[HISS] V4O2H7F (space group P1, no. 1) (remark: doubtful: the cell and its end members may not have kept one structure): mixing energy relative to V2OF4 and V2OH4 in the C2/c structure = -301.8 meV/atom